Within DFT-HSE06, C6Cl4S6Ru2 (C2/m) (at 2 GPa) is found to have a theoretical E_g (direct) of 2.986 eV and a harmonic mean of the directional hole effective masses of 1.043 m₀.
Within AM05, Ge4RuP4 (P1) is found to have a theoretical E_g (direct) of 1.186 eV.
CH6F6N3As (R-3m) (in the CH6F6N3P lattice) was studied in HISS, where its theoretical E_g (direct) equals 6.208 eV.
RbKNaAs (P63mc) was studied in DFT-r2SCAN, where its theoretical E_g (direct) equals 0.547 eV.
Within DFT-HSE06, MgSc2SnO6 (P-6m2) is found to have a theoretical E_g (direct) of 2.655 eV.
Hf2Sn3S4Se6 (P3m1) (under biaxial strain of +1.5% in the (0001) plane, other dimensions fixed) was studied in HSE06+D3(BJ), where its theoretical E_g (direct) equals 1.829 eV.
Within TPSSh, silver cyanide (R3m) (biaxially strained by -1% in the (11-20) plane) is found to have a theoretical E_g (direct) of 4.594 eV.
Within Hartree-Fock, As2S2Se (R-3m) is found to have a theoretical E_g (direct) of 6.080 eV.
C4H4Br2 (P-1) was studied in GW (G₀W₀@r2SCAN), where its theoretical E_g (direct) equals 5.530 eV.
ordered Cs0.5Na2.5As (Immm) was studied in DFT-HSE06, where its theoretical E_g (direct) equals 0.494 eV.
RbAgHgSe2 (I-4m2) (in the RbAgHgTe2 lattice) was studied in SCAN, where its theoretical E_g (direct) equals 0.255 eV.
Al4B2N2As3P (P1) (at 15 GPa) was studied in r2SCAN+D3(BJ), where its theoretical E_g (direct) equals 0.253 eV.
SnGe4SiN8 (Pm) (shear strain of +5.4% between the [100] and [010] directions) was studied in mBJ, where its theoretical E_g (direct) equals 3.218 eV.
Within LAK, RaTiF6 (R-3m) is found to have a theoretical E_g (direct) of 5.276 eV.
WSe2F2 (Cmcm) was studied in r2SCAN+rVV10 (remark: doubtful: two programs disagree under rev-vdW-DF2), where its theoretical E_g (direct) equals 1.039 eV.
Within DFT-HSE06, ZnCdGe2As4 (P1) is found to have a theoretical E_g (direct) of 0.693 eV.